Computed values

VHf$_2$S$_2$Se$_4$ (space group C2) by rVV10 (remark: without LO-TO splitting) => top zone-centre optical mode 308 1/cm
InGa$_3$P$_4$ (space group P3m1), -1.2% biaxial strain in the (10-10) plane by r2SCAN (remark: doubtful) => static relative permittivity 11.3
Na$_2$LiRhH$_6$ (space group P$\bar{3}$m1), -1.6% biaxial strain in the (0001) plane by PBEsol (remark: without LO-TO splitting) => top zone-centre optical mode 1896 1/cm
B2 PdCu (space group Pm$\bar{3}$m), -0.5% biaxial strain in the (111) plane by HSE06 => average DOS within approximately ±0.2 eV of the Fermi level 0.216 states/eV per atom, avg. Fermi velocity v$_F$ 9.036 10⁵ m/s, E(ε) − E(0) 0.692 meV atom⁻¹, average in-plane stress (σ$_{xx}$ + σ$_{yy}$)/2 (tensile > 0) -1.621 GPa
Pd$_2$AuSn (space group Fm$\bar{3}$m) by PBEsol (remark: without LO-TO splitting) => top zone-centre optical mode 162 1/cm
MgGaAlSeSTe2 (space group P1) by PBEsol => static relative permittivity 10.1
Pb$_2$HgSSe$_2$ (space group Imm2) by WC (remark: doubtful: it includes the strain energy of another functional's geometry) => heat of formation -0.37 eV atom⁻¹
Ga$_3$N$_2$As (space group P3m1), -1% biaxial strain in the (10-10) plane by HSE06 => average DOS within approximately ±0.4 eV of the Fermi level 0.053 states/eV per atom, E(ε) − E(0) 2.505 meV atom⁻¹, average in-plane stress (σ$_{xx}$ + σ$_{yy}$)/2 (tensile > 0) -2.740 GPa
SrMgPdZn (space group R3m) by PBEsol => frequency of the lowest Γ-point optical mode (negative values denote imaginary frequencies) 76.41 1/cm, phonon-limited in-plane resistivity ρ$_{ab}$ at 300 K 11.96 micro-ohm cm, e-ph resistivity at 300 K (I ∥ c) 28.83 micro-ohm cm, electron-phonon coupling constant λ 0.367, mean free path of electrons at 300 K 9.032 nm
V$_2$MoRh (space group Fm$\bar{3}$m) by r2SCAN (remark: doubtful) => avg. Fermi velocity v$_F$ 2.653 10⁵ m/s
Zr$_4$Si$_3$GeTe$_2$Se$_2$ (space group Fmm2) by HSE06 => average volume per atom 20.4 Å³/atom
TiTaGe (space group I4/mmm) by PBEsol => heat of formation -0.52 eV atom⁻¹